DFT results

crystal	symmetry	case	functional	remark	highest zone-center phonon [cm⁻¹]
hexagonal Pd2NiLa3Mg3	P-62m, no. 189	-	PET-OMat-S (machine-learned potential)	without LO-TO splitting	247
NaNbO3	Pm-3m	at 8 GPa	r2SCAN	without LO-TO splitting	593
tetragonal AgSbS2	P4mm, no. 99	-	MACE-MPA-0 (machine-learned potential)	without LO-TO splitting	317
orthorhombic CoPuC2	Amm2, no. 38	-	r2SCAN	doubtful; without LO-TO splitting	1278
trigonal In2CrZr3C2	P3m1, no. 156	-	SevenNet-l3i5 (machine-learned potential)	without LO-TO splitting	542
orthorhombic V3Ni2Pt3Co	Imm2, no. 44	-	MACE-MPA-0 (machine-learned potential)	without LO-TO splitting	218
monoclinic C6H9N3S2	P21, no. 4	-	rVV10	without LO-TO splitting	3178
tetragonal Ni4Zr3	I4/mmm, no. 139	-	MACE-MPA-0 (machine-learned potential)	without LO-TO splitting	178
orthorhombic Pd3MgNb6	Amm2, no. 38	-	PET-OMat-S (machine-learned potential)	without LO-TO splitting	298
orthorhombic PtCoW2	Pmmm, no. 47	-	MACE-MPA-0 (machine-learned potential)	without LO-TO splitting	199
trigonal Sc3As2Se	P-3m1, no. 164	-	PET-MAD-S 1.6 (machine-learned potential)	without LO-TO splitting	243
TaWCo3Ni3	Amm2	-	HSE06	without LO-TO splitting	306